DFT results

Task: estimate the HSE result for gallium-site technetium in InGaZnO4 (P2/m) (Ga and Zn ordered in rows, charge +2, spin 1, about Cs symmetry, nucleus: In with 6 O at 2.13 to 2.26 Å, 3.67 Å from the atom with the most spin, mean of 2 alike) (remark: the isotropic part lacks core polarization).
Answer: principal ¹¹⁵In hyperfine value (smallest in size) 12.5 MHz, principal ¹¹⁵In hyperfine value (middle in size) 12.8 MHz and principal ¹¹⁵In hyperfine value (largest in size) 18.2 MHz

Task: estimate the HSE result for an indium-site vacancy in c-In2O3 (charge 0, spin 1/2, on the In site with 6 O at a mean 2.19 Å, about C2 symmetry, nucleus: In with 5 O at 2.09 to 2.19 Å, 2.51 Å from the atom with the most spin, mean of 2 alike) (remark: the isotropic part lacks core polarization).
Answer: principal ¹¹⁵In hyperfine value (smallest in size) -27.8 MHz, principal ¹¹⁵In hyperfine value (middle in size) -29.0 MHz and principal ¹¹⁵In hyperfine value (largest in size) -30.1 MHz